Meep, on r2SCAN with the gap of HSE06 run on Ba3In2O6 in I4/mmm finished: efficiency η of a metalens zone (λ = 532 nm) = 31 %
Meep, on r2SCAN with the gap of HSE06 run on Bi2WO6 in Aea2, gap: HSE06, wavelength: 532, pitch: 239, height: 266 finished: efficiency η of a metalens zone (λ = 532 nm) = 54 %
Meep, on r2SCAN+rVV10 with the gap of HSE06 run on Cs2WO4 in Pnma finished: efficiency η of a metalens zone (λ = 532 nm) = 15.3 %
Meep, on r2SCAN with the gap of HSE06 run on ordered Ga0.5Al0.5Sb in R3m finished: efficiency η of a metalens zone (λ = 532 nm) = 11.7 %
Meep, on r2SCAN with the gap of HSE06 run on ordered Ba0.875Sr0.125TiO3 in I4mm finished: efficiency η of a metalens zone (λ = 532 nm) = 45 %
Meep, on r2SCAN with the gap of HSE06 run on InGa3N4 in P-43m finished: efficiency η of a metalens zone (λ = 532 nm) = 36.4 %
Meep, on r2SCAN with the gap of HSE06 run on ordered Sr0.5Ca0.5TiO3 in Cmcm finished: efficiency η of a metalens zone (λ = 532 nm) = 47.4 %
Meep, on r2SCAN with the gap of HSE06 run on Li2ZrN2 in P-3m1 finished: efficiency η of a metalens zone (λ = 532 nm) = 69.6 %
Meep, on r2SCAN with the gap of HSE06 run on NaNb3Te4O16 in P21/m finished: efficiency η of a metalens zone (λ = 532 nm) = 45.3 %